Computed values

compound  space group  functional  remark  ΔE_mix vs. R-3m Cs4HfZrI12 and R-3m Cs4HfZrBr12 [meV/atom]
Cs4HfZrI7Br5  P1  PBE  doubtful: it includes the strain energy of another functional's geometry  6.984